Simulation summary

At the rev-vdW-DF2//r2SCAN+rVV10 level, the reaction Hf(NMe3)2* + 4 F* → Hf vacancy + HfF4(NMe3)2(g) at a top Hf atom (originally bonded to 6 F; already out on the surface, 6.3 Å from its lattice site) on fluorine-terminated m-HfO₂(-111) with a F surface density of 18.3 nm⁻² (with surface reconstruction, 1.31 nm² surface cell) (remark: not checked against measurements; includes a rearrangement of the surface; the surface has many rebuilt forms, and lower ones may exist; the surface is metastable, as it has a lower form) shows a ΔE_des of the etch product of 2.82 eV.
According to rev-vdW-DF2//r2SCAN+rVV10, the reaction Al(DME)* + 3 F* → Al vacancy + AlF3(DME)(g) (DME = 1,2-dimethoxyethane) at a top Al atom (originally bonded to 5 F) on (01-12) surface of α-AlF₃ at its pentacoordinate site (cell area 1.92 nm²) (remark: not checked against measurements) has a ΔE_des of the etch product of 5.53 eV.
According to HSE06-D3(BJ)//r2SCAN+rVV10, the reaction Sc(dmae)2* + F* → Sc vacancy + ScF(dmae)2(g) (dmae = 2-dimethylaminoethoxide) at a top Sc atom (originally bonded to 5 F) on (100) ScF₃ at the fivefold site (cell area 1.62 nm²) (remark: not checked against measurements; a state may be metastable; includes a rearrangement of the surface; the vacancy's form may be peculiar to r2SCAN+rVV10) has a ΔE_des of the etch product of 6.34 eV.
According to rev-vdW-DF2//r2SCAN+rVV10, the reaction Ga(CO)2* + 3 F* → Ga vacancy + GaF3(CO)2(g) at a top Ga atom (originally bonded to 5 F) on (01-12) GaF₃ at the fivefold site (cell area 2.01 nm²) (remark: not checked against measurements; a state may be metastable) has a ΔE_des of the etch product of 2.42 eV.